PET-MAD-S 1.6 (machine-learned potential) gives Ti2GaC MAX phase (P63/mmc) a formation energy of -0.89 eV/atom. rev-vdW-DF2 predicts that ordered Hf0.5Ti0.5PtSe4 (C2) (remark: doubtful: it includes the strain energy of another functional's geometry) has a formation energy of -0.75 eV/atom. PBEsol gives BeSiSb2 (I-42d) a formation energy of 0.10 eV/atom. r2SCAN+rVV10 predicts that ZrTi3Mn2 (P4/mmm) has a formation energy of -0.07 eV/atom. r2SCAN predicts that Y4Cu4O4SeS3 (I4mm) has a formation energy of -2.25 eV/atom. OFR2 gives CuO2Br (R-3m) (remark: doubtful: it includes the strain energy of another functional's geometry) a formation energy of -0.33 eV/atom. mBEEF gives Ti8NbWN10 (Cmmm) (remark: doubtful: it includes the strain energy of another functional's geometry) a formation energy of -1.52 eV/atom. PET-OMat-S (machine-learned potential) predicts that Fe3Sn (P63/mmc) has a formation energy of 0.03 eV/atom. LDA gives MgCd3Zn2S6 (Cm) (remark: doubtful: it includes the strain energy of another functional's geometry) a formation energy of -0.93 eV/atom. PBEsol predicts that WNiSi (Pnma) has a formation energy of -0.43 eV/atom. PBEsol gives Nb3CN2 (P2_1) (remark: doubtful: it relaxed to a cell whose proportions differ from the given one's by over 8%) a formation energy of -1.08 eV/atom. r2SCAN gives HfIr8 (I4/mmm) a formation energy of -0.27 eV/atom. r2SCAN gives MoCo3SiGe3 (P1) a formation energy of -0.05 eV/atom. PBEsol predicts that VCrFe10Pd4 (Cmmm) (remark: doubtful) has a formation energy of 0.03 eV/atom. MACE-MPA-0 (machine-learned potential) gives MgScTi4Co6 (I4/mmm) a formation energy of -0.37 eV/atom. GAM predicts that SrMgZn2Ge2 (P-3m1) (remark: doubtful: it includes the strain energy of another functional's geometry) has a formation energy of 0.02 eV/atom. rVV10 predicts that ordered W0.6Mo0.4SSe (Cm) has a formation energy of -0.72 eV/atom. HSE06 predicts that MgBeZn2Te4 (Pm) has a formation energy of -0.66 eV/atom. PBEsol gives La6InPbGe (P-6) a formation energy of -0.50 eV/atom. PET-MAD-S 1.6 (machine-learned potential) predicts that YRuSb2 (P4/nmm) has a formation energy of -0.68 eV/atom. PBEsol predicts that NaCl-type GdP has a formation energy of -1.64 eV/atom. MS0 predicts that La2Ni2Sn (P4/mbm) (remark: doubtful: it includes the strain energy of another functional's geometry) has a formation energy of -0.51 eV/atom. As measured, AlAs (F-43m) has a formation enthalpy of -116.3 kJ/mol (298.15 K). SevenNet-0 (machine-learned potential) predicts that zinc-blende AlAs has a formation energy of -0.50 eV/atom. HSE06 gives Sr4Se3Te (I4/mmm) a formation energy of -2.16 eV/atom. rev-vdW-DF2 gives ordered PbSnTe1.5Se0.5 (Cm) a formation energy of -0.35 eV/atom. PBEsol gives Hf3ZnO (Cmcm) a formation energy of -1.19 eV/atom. r2SCAN gives ordered Hf2Mo0.5W0.5Si2 (P4/m) a formation energy of -0.78 eV/atom. SevenNet-0 (machine-learned potential) gives ordered Na0.5Li0.5MnCl3 (R3) a formation energy of -1.44 eV/atom. MS0 gives PdAu2Al6 (Immm) (remark: doubtful: it includes the strain energy of another functional's geometry) a formation energy of -0.65 eV/atom. LDA gives Ba2Zn (I4/mmm) (remark: doubtful: it includes the strain energy of another functional's geometry) a formation energy of 0.08 eV/atom. MS2 gives BaSrTlInI6 (R3) (remark: doubtful: it includes the strain energy of another functional's geometry) a formation energy of -1.39 eV/atom. r2SCAN-L predicts that Co6HfZrTiSi6 (Fmm2) (remark: doubtful: it includes the strain energy of another functional's geometry) has a formation energy of -0.64 eV/atom.